First-principles data

According to r²SCAN+rVV10, the La₂BaO₄ (011̄2) surface (No. 166) has a surface energy per unit area of 1.0 J/m².

According to r²SCAN+rVV10, the ZrCu₂Rb₂Te₄ (021) surface (No. 21) has a surface energy per unit area of 0.5 J/m².

According to DFT-PBEsol, the Zn₃ReHf₄ (110) surface (No. 47) has a surface energy per unit area of 2.2 J/m².

At the DFT-r2SCAN level, the Re₃Hf₃N (111) surface (No. 227) shows a surface energy per unit area of 2.6 J/m².

At the r²SCAN+rVV10 level, the SF₆ (101̄2) surface (No. 164) (remark: perhaps lowered by a distortion) shows a surface energy per unit area of 0.1 J/m².

At the DFT-r2SCAN level, the Cu₁₁As (001) surface (No. 123) shows a surface energy per unit area of 1.0 J/m².

According to DFT-r2SCAN, the SnMg₆O₈ (100) surface (No. 212) has a surface energy per unit area of 1.1 J/m².

At the DFT-r2SCAN level, the (100) surface of NaGdPd14S16 (C2) shows a surface energy per unit area of 0.8 J/m².

At the r²SCAN+U+rVV10 level, the (001) surface of Cs2Ni5Co2O6(AsO4)2 (P-1) shows a surface energy per unit area of 0.2 J/m².

According to DFT-r2SCAN, the (001) surface of LaTi3NbN5 (Pmmn) has a surface energy per unit area of 1.0 J/m².

According to DFT-r2SCAN, the In₃Pt₂ (112̄0) surface (No. 164) has a surface energy per unit area of 0.9 J/m².

According to DFT-r2SCAN, the (010) surface of Bi2WO6 (P212121) has a surface energy per unit area of 0.5 J/m².

According to r²SCAN+rVV10, the Al₅GaP₆ (21̄1̄3) surface (No. 157) has a surface energy per unit area of 1.4 J/m².

At the r²SCAN+rVV10 level, the double perovskite ScNaCs₂Br₆ (110) surface shows a surface energy per unit area of 0.3 J/m².

At the DFT-r2SCAN level, the (001) surface of YNiSn3 (I4/mmm) (no spin) shows a surface energy per unit area of 1.0 J/m².

According to r²SCAN+rVV10, the NbS (001) surface (No. 109) has a surface energy per unit area of 1.4 J/m².

At the r²SCAN+rVV10 level, the (512) surface of Mg6Sb2Te3 (Imm2) shows a surface energy per unit area of 0.5 J/m².

At the DFT-r2SCAN level, the wurtzite-stannite CdCu₂SiSe₄ (110) surface shows a surface energy per unit area of 0.2 J/m².

At the DFT-PBEsol level, the Ga₄Zn₂La (100) surface (No. 115) shows a surface energy per unit area of 0.8 J/m².

At the DFT-r2SCAN level, the Al₂Re (110) surface (No. 139) shows a surface energy per unit area of 1.4 J/m².

According to r²SCAN+rVV10, the chalcopyrite BeSiAs₂ (101) surface has a surface energy per unit area of 1.2 J/m².

At the DFT-r2SCAN level, the (11-20) surface of ScPb2 (P6222) shows a surface energy per unit area of 0.6 J/m².

At the DFT-r2SCAN level, the BeNa₂SiSe₄ (100) surface (No. 82) shows a surface energy per unit area of 0.3 J/m².

According to DFT-r2SCAN, the Al₃RuSc₂ (101̄0) surface (No. 194) has a surface energy per unit area of 1.5 J/m².

At the r²SCAN+rVV10 level, the Ir₅RuLa₂ (101̄0) surface (No. 164) shows a surface energy per unit area of 2.1 J/m².

At the DFT-r2SCAN level, the Ag₂SiO₃ (100) surface (No. 15) shows a surface energy per unit area of 0.6 J/m².

According to r²SCAN+rVV10, the Be₃Cd₂Se₅ (102̄) surface (No. 5) has a surface energy per unit area of 0.6 J/m².

At the DFT-r2SCAN level, the SnRu₂Sc₃Cs (001) surface (No. 139) shows a surface energy per unit area of 0.1 J/m².

At the DFT-r2SCAN level, the Zr₄N₂H (100) surface (No. 12) shows a surface energy per unit area of 2.0 J/m².

At the r²SCAN+rVV10 level, the (001) surface of W3TeSe5 (Cm) shows a surface energy per unit area of 0.2 J/m².

At the DFT-r2SCAN level, the (021) surface of edgarbaileyite (Hg₆Si₂O₇) shows a surface energy per unit area of 0.4 J/m².

At the DFT-r2SCAN level, the Al₈Mg₈LaSr₂CsN₁₆ (310) surface (No. 87) (same orientation, cut at a different position) (remark: may be polar) shows a surface energy per unit area of 1.4 J/m².